Crystal & Symmetry & Case & Theory & Result \\
\hline
orthorhombic cadmium titanium nitride (CdTiN2) & #33 & (100)-oriented surface & r2SCAN meta-GGA & surface energy 1.58 J/m2 \\
cubic Mg-Cu-Zn compound Mg2Cu3Zn & #212 & - & r2SCAN meta-GGA & phonon-limited resistivity at 300 K along the best direction in r2SCAN, with any correction for spin-orbit coupling 6.17 μΩ cm \\
monoclinic Nb2Ta3C4N & #12 & - & r2SCAN meta-GGA & density 11.83 g/cm³; energy above competing phases 41 meV/atom; cohesive energy 7.98 eV/atom; states at Fermi level 0.30 per eV per atom \\
rhombohedral Sr-Sn-Bi compound Sr7Sn2Bi2 & #166 & temperature: 900, bands: hse06, doping: 19 & Boltzmann transport in two models of scattering (r²SCAN's bands fitted to HSE06's, with spin-orbit coupling) & two-signed Seebeck coefficient at 900 K -139 μV/K \\